Simulation summary

Si-doped t-Hf0.5Zr0.5O2 (P42/nmc) with 3.12% cation substitution and 1.56% of O sites vacant, the vacancies left uncompensated (stress-free, one quasi-random Zr16Hf15SiO63 cell) was studied in r²SCAN+rVV10, where its effective coordination number of oxygen equals 3.2 and its average bond length of O equals 2.111 angstrom.
Within r²SCAN+rVV10, polar orthorhombic (Pca21) Hf0.5Zr0.5O2 with Ce on 6.25% of the cation sites (clamped to the polar phase's (001) plane at +1% biaxial strain, in its own lowest orientation, one quasi-random Hf15Zr15Ce2O64 cell) is found to have an effective coordination number of oxygen of 3.4 and an average bond length of O of 2.149 angstrom.
non-polar orthorhombic (Pbcn) HfO2 with Gd on 3.12% of the cation sites and Ta on 3.12% of the cation sites (stress-free, one quasi-random Hf30GdTaO64 cell) was studied in r²SCAN+rVV10, where its effective coordination number of oxygen equals 2.9 and its average bond length of O equals 2.079 angstrom.
Cd-doped polar orthorhombic Hf0.5Zr0.5O2 (Pca2₁) with Cd on 3.12% of cation sites and charge-compensating vacancies on 1.56% of O sites (stress-free, one quasi-random Zr16Hf15CdO63 cell) was studied in r²SCAN+rVV10, where its effective coordination number of oxygen equals 3.4 and its average bond length of O equals 2.137 angstrom.
Within r²SCAN+rVV10, magnesium-doped Hf0.5Zr0.5O2, monoclinic P21/c polymorph, 3.12% cation-site substitution, 1.56% of O sites vacant as compensation (clamped to the polar phase's (001) plane at -1% biaxial strain, in its own lowest orientation, one quasi-random Zr16Hf15MgO63 cell) is found to have an effective coordination number of oxygen of 3.4 and an average bond length of O of 2.121 angstrom.
Within r²SCAN+rVV10, Hf0.5Zr0.5O2 in the tetragonal P42/nmc structure with Be replacing 3.12% of the cations, charge-balanced by vacancies on 1.56% of the O sites (stress-free, one quasi-random Zr16Hf15BeO63 cell) is found to have an effective coordination number of oxygen of 3.2 and an average bond length of O of 2.111 angstrom.
Within r²SCAN+rVV10, Y/Sc co-doped o-HfO2 (nonpolar Pbcn, 3.12 cation% Y, 3.12 cation% Sc, 1.56% of O sites vacant for charge compensation) (stress-free, one quasi-random Hf30YScO63 cell) is found to have an effective coordination number of oxygen of 2.9 and an average bond length of O of 2.082 angstrom.
monoclinic ZrO2 of space group P21/c doped with Gd (6.25% of cation sites) and Ga (6.25% of cation sites), compensated by vacancies on 3.12% of O sites (stress-free, one quasi-random Zr28Gd2Ga2O62 cell) was studied in r²SCAN+rVV10, where its effective coordination number of oxygen equals 3.3 and its average bond length of O equals 2.131 angstrom.